Pb5CdSe3Te3 (P3m1); MACE-MPA-0 (machine-learned potential); elastic modulus C<sub>44</sub>: 21.16 GPa; polycrystalline Poisson's ratio ν (Hill average): 0.359; polycrystalline longitudinal elastic wave velocity v<sub>l</sub>: 2.790 km/s; aggregate shear-wave velocity V<sub>S</sub>: 1.310 km/s; θ<sub>D</sub> from elastic constants: 139.0 K
Co1 In8 La2 (P4/mmm, #123); SevenNet-l3i5 (machine-learned potential); elastic modulus C<sub>44</sub>: 16.31 GPa; polycrystalline Poisson's ratio ν (Hill average): 0.355; polycrystalline longitudinal elastic wave velocity v<sub>l</sub>: 3.275 km/s; aggregate shear-wave velocity V<sub>S</sub>: 1.552 km/s; θ<sub>D</sub> from elastic constants: 177.1 K
Cu1 Ge1 Tm1 (P6<sub>3</sub>mc, #186); SevenNet-l3i5 (machine-learned potential); elastic modulus C<sub>44</sub>: 50.52 GPa; polycrystalline Poisson's ratio ν (Hill average): 0.307; polycrystalline longitudinal elastic wave velocity v<sub>l</sub>: 4.057 km/s; aggregate shear-wave velocity V<sub>S</sub>: 2.141 km/s; θ<sub>D</sub> from elastic constants: 270.3 K
Al1 As7 Ga1 In5 (R3m, #160); PET-MAD-S 1.6 (machine-learned potential); elastic modulus C<sub>44</sub>: 42.69 GPa; polycrystalline Poisson's ratio ν (Hill average): 0.313; polycrystalline longitudinal elastic wave velocity v<sub>l</sub>: 4.040 km/s; aggregate shear-wave velocity V<sub>S</sub>: 2.107 km/s; θ<sub>D</sub> from elastic constants: 251.6 K
Cd4ZnO5 (I4); MACE-MPA-0 (machine-learned potential); elastic modulus C<sub>44</sub>: 46.89 GPa; polycrystalline Poisson's ratio ν (Hill average): 0.342; polycrystalline longitudinal elastic wave velocity v<sub>l</sub>: 4.827 km/s; aggregate shear-wave velocity V<sub>S</sub>: 2.368 km/s; θ<sub>D</sub> from elastic constants: 337.3 K
LuBiK2F8 (P4/mmm); SevenNet-0 (machine-learned potential); elastic modulus C<sub>44</sub>: 19.46 GPa; polycrystalline Poisson's ratio ν (Hill average): 0.293; polycrystalline longitudinal elastic wave velocity v<sub>l</sub>: 4.279 km/s; aggregate shear-wave velocity V<sub>S</sub>: 2.315 km/s; θ<sub>D</sub> from elastic constants: 306.4 K
In2 Ni5 Sn1 (I4/mmm, #139); PET-OMat-S (machine-learned potential); elastic modulus C<sub>44</sub>: 79.93 GPa; polycrystalline Poisson's ratio ν (Hill average): 0.390
Gd1 K1 Te2 (R-3m, #166); MACE-MPA-0 (machine-learned potential); elastic modulus C<sub>44</sub>: 15.83 GPa; polycrystalline Poisson's ratio ν (Hill average): 0.258; polycrystalline longitudinal elastic wave velocity v<sub>l</sub>: 3.065 km/s; aggregate shear-wave velocity V<sub>S</sub>: 1.750 km/s; θ<sub>D</sub> from elastic constants: 173.7 K
Sr2AuO2I (R-3m); MACE-MPA-0 (machine-learned potential); elastic modulus C<sub>44</sub>: 11.11 GPa; polycrystalline Poisson's ratio ν (Hill average): 0.336; polycrystalline longitudinal elastic wave velocity v<sub>l</sub>: 3.222 km/s; aggregate shear-wave velocity V<sub>S</sub>: 1.602 km/s; θ<sub>D</sub> from elastic constants: 181.7 K
CdZn3S2Te2 (R3m); Stillinger-Weber (force field); elastic modulus C<sub>44</sub>: 24.51 GPa; polycrystalline Poisson's ratio ν (Hill average): 0.340; polycrystalline longitudinal elastic wave velocity v<sub>l</sub>: 4.939 km/s; aggregate shear-wave velocity V<sub>S</sub>: 2.434 km/s; θ<sub>D</sub> from elastic constants: 278.3 K
Pb2 Po2 S3 Sb2 (P-3m1, #164); rVV10; elastic modulus C<sub>44</sub>: 24.35 GPa; polycrystalline Poisson's ratio ν (Hill average): 0.280
Ga1 Ir4 La2 Sn3 (P-4m2, #115); SevenNet-0 (machine-learned potential); elastic modulus C<sub>44</sub>: 11.54 GPa; polycrystalline Poisson's ratio ν (Hill average): 0.446; polycrystalline longitudinal elastic wave velocity v<sub>l</sub>: 3.494 km/s; aggregate shear-wave velocity V<sub>S</sub>: 1.091 km/s; θ<sub>D</sub> from elastic constants: 132.6 K